First-principles data

| formula | symmetry | system | functional | remark | result |
|---|---|---|---|---|---|
| strontium zinc phosphide Sr<sub>2</sub>ZnP<sub>2</sub> | C2/c | silicon atom occupying a phosphorus lattice site, 1 in 12 | revPBE | - | total spin magnetic moment of the cell 0.966 μ_B; largest local magnetic moment (spin contribution) 0.493 μ_B |
| α-Ga2O3 | R-3c | Ge substituting for Ga, 25% Ge | DFT-PBE | doubtful | total spin magnetic moment of the cell 0.396 μ_B; largest local magnetic moment (spin contribution) 0.131 μ_B |
| half-Heusler TiNiSn | F-43m | neutral Ti vacancy, 24-atom cell | DFT-PBEsol | doubtful | total spin magnetic moment of the cell 0.487 μ_B; largest local magnetic moment (spin contribution) 0.041 μ_B |
| ordered Ge<sub>0.5</sub>Si<sub>2.5</sub>N<sub>4</sub> | Pm | neutral interstitial nitrogen, 42-atom cell | DFT (r2SCAN) | - | total spin magnetic moment of the cell 1 μ_B; largest local magnetic moment (spin contribution) 0.216 μ_B |
| zirconium vanadium fluoride ZrVF<sub>6</sub> | I4/mmm | titanium atom occupying a vanadium lattice site, 1 in 4 | DFT-PBEsol | - | total spin magnetic moment of the cell 1 μ_B; largest local magnetic moment (spin contribution) 2.071 μ_B |
| Ti-Co-Al compound TiCo<sub>4</sub>Al | F-43m | indium atom occupying an aluminum lattice site, 1 in 4 | DFT-PBEsol | doubtful | total spin magnetic moment of the cell 6.837 μ_B |
| magnesium cadmium tin oxide MgCdSn<sub>2</sub>O<sub>6</sub> | R3 | indium atom occupying a tin lattice site (site 2 of 2), 25% In | PBE+D3 | doubtful | total spin magnetic moment of the cell 0.001 μ_B; largest local magnetic moment (spin contribution) 0.000 μ_B |
| magnesium cadmium mercury sulfide MgCd<sub>2</sub>Hg<sub>3</sub>S<sub>6</sub> | Cm | neutral vacant mercury site (site 1 of 2), 36-atom cell | DFT-PBEsol | doubtful | total spin magnetic moment of the cell 0.213 μ_B; largest local magnetic moment (spin contribution) 0.035 μ_B |
| Al<sub>3</sub>NAs<sub>2</sub> | I-4m2 | silicon atom occupying an arsenic lattice site, 1 in 10 | mBJ | - | total spin magnetic moment of the cell 1 μ_B; largest local magnetic moment (spin contribution) 0.162 μ_B |
| magnesium oxide MgO | Fm-3m | neutral hydrogen at an interstitial site, 32-atom cell | WC | - | total spin magnetic moment of the cell 1 μ_B; largest local magnetic moment (spin contribution) 0.405 μ_B |
| hafnium tin sulfide HfSn<sub>3</sub>S<sub>8</sub> | R-3m | phosphorus atom occupying a sulfur lattice site (next to 3 Sn), 1 in 32 | DFT (r2SCAN) | - | total spin magnetic moment of the cell 1 μ_B; largest local magnetic moment (spin contribution) 0.394 μ_B |
| Ge<sub>2</sub>SiN<sub>4</sub> | Pm | oxygen atom occupying a nitrogen lattice site (site 2 of 8), 12.5% O | SCAN | - | total spin magnetic moment of the cell 0.992 μ_B; largest local magnetic moment (spin contribution) 0.335 μ_B |
| ordered Sc<sub>0.5</sub>Al<sub>0.5</sub>N | P3m1 | neutral copper at an interstitial site, 36-atom cell | DFT-PBE | - | total spin magnetic moment of the cell 1 μ_B; largest local magnetic moment (spin contribution) 0.145 μ_B |
| lanthanum titanium oxide La<sub>4</sub>Ti<sub>3</sub>O<sub>12</sub> | R-3 | neutral vacant lanthanum site (6-fold site), 38-atom cell | DFT-PBE | - | total spin magnetic moment of the cell 3 μ_B; largest local magnetic moment (spin contribution) 0.445 μ_B |
| Au<sub>3</sub>PS<sub>3</sub> | R3c | neutral vacant phosphorus site, 28-atom cell | LAK | - | total spin magnetic moment of the cell 3 μ_B; largest local magnetic moment (spin contribution) 0.379 μ_B |
| stishovite (SiO<sub>2</sub>) | P4<sub>2</sub>/mnm | neutral vacant silicon site, 24-atom cell | DFT-PBE | doubtful: the moment doesn't fit the electron count, so bands are partly filled on this k-mesh | total spin magnetic moment of the cell 3.257 μ_B; largest local magnetic moment (spin contribution) 0.449 μ_B |
| fluorite CaF<sub>2</sub> | - | neutral copper at an interstitial site, 24-atom cell | DFT-PBE | - | total spin magnetic moment of the cell 1 μ_B; largest local magnetic moment (spin contribution) 0.403 μ_B |
| B<sub>6</sub>P | R-3m | neutral vacant boron site (next to 5 B and 1 P), 28-atom cell | DFT (r2SCAN) | doubtful: the moment doesn't fit the electron count, so bands are partly filled on this k-mesh | total spin magnetic moment of the cell 0.525 μ_B; largest local magnetic moment (spin contribution) 0.047 μ_B |
| InAl2N3 | P3m1 | neutral F interstitial, 36-atom cell | vdW-DF-C09 | doubtful | total spin magnetic moment of the cell 0.000 μ_B; largest local magnetic moment (spin contribution) 0.000 μ_B |
| ordered NaBr<sub>0.25</sub>Cl<sub>0.75</sub> | Pm-3m | tellurium atom occupying a chlorine lattice site, 1 in 12 | SCAN | - | total spin magnetic moment of the cell 1 μ_B; largest local magnetic moment (spin contribution) 0.452 μ_B |
| ordered CsCl<sub>0.5</sub>Br<sub>0.5</sub> | P4/mmm | neutral vacant bromine site, 32-atom cell | DFT (LDA) | doubtful | total spin magnetic moment of the cell 0.000 μ_B; largest local magnetic moment (spin contribution) 0.000 μ_B |
| BaH2 | Pnma | Sc substituting for Ba, 1 in 8 | DFT-PBEsol | doubtful | total spin magnetic moment of the cell 0.995 μ_B |
| tetragonal Al2GaInN4 | I-4, tetragonal | Zn substituting for Al (ZnAl) (site 2 of 2), sublattice concentration 1/8 | DFT-PBE | doubtful | total spin magnetic moment of the cell 0.379 μ_B; largest local magnetic moment (spin contribution) 0.053 μ_B |
| hafnium zirconium titanium oxide HfZrTi<sub>2</sub>O<sub>8</sub> | I-4 | neutral vacant titanium site (site 2 of 2), 24-atom cell | DFT-PBE | - | total spin magnetic moment of the cell 4 μ_B; largest local magnetic moment (spin contribution) 0.631 μ_B |
| MoSeTe | Pmma | bismuth atom occupying a molybdenum lattice site (next to 2 Se and 4 Te), 1 in 8 | r2SCAN+rVV10 | doubtful: the moment doesn't fit the electron count, so bands are partly filled on this k-mesh | total spin magnetic moment of the cell 0.555 μ_B; largest local magnetic moment (spin contribution) 0.076 μ_B |
| ordered W<sub>0.25</sub>Mo<sub>0.75</sub>S<sub>2</sub> | Cm | chlorine atom occupying a sulfur lattice site (site 6 of 6), 4.17% Cl | PBE+D3(BJ) | doubtful | total spin magnetic moment of the cell 0.025 μ_B; largest local magnetic moment (spin contribution) 0.007 μ_B |
| Cu<sub>2</sub>ZnGeSe<sub>4</sub> | I-4 | manganese atom occupying a copper lattice site (site 1 of 2), 10% Mn | PBEsol+U | doubtful: the moment doesn't fit the electron count, so bands are partly filled on this k-mesh | total spin magnetic moment of the cell 4.372 μ_B; largest local magnetic moment (spin contribution) 4.326 μ_B |
| MgCNi<sub>3</sub> | Pm-3m | neutral nickel-on-magnesium antisite, 35-atom cell | DFT-PBE | - | total spin magnetic moment of the cell 0.999 μ_B; largest local magnetic moment (spin contribution) 0.489 μ_B |
| B3 AlAs | - | neutral aluminum-on-arsenic antisite, 54-atom cell | DFT-PBE | doubtful | total spin magnetic moment of the cell 2 μ_B |
| 6H-CdI<sub>2</sub> | P3m1 | selenium atom occupying an iodine lattice site (site 3 of 6), 16.7% Se | PBE+D3 | - | total spin magnetic moment of the cell 1 μ_B; largest local magnetic moment (spin contribution) 0.396 μ_B |
| ordered Sn<sub>0.75</sub>Ge<sub>0.25</sub>O<sub>2</sub> | P2 | gallium atom occupying a tin lattice site (site 1 of 3), 1 in 6 | PBE+D3 | - | total spin magnetic moment of the cell 1 μ_B; largest local magnetic moment (spin contribution) 0.175 μ_B |
| KLaO2 | R-3m | Cr substituting for La, 1 in 7 | DFT (r2SCAN) | - | total spin magnetic moment of the cell 2.999 μ_B; largest local magnetic moment (spin contribution) 2.902 μ_B |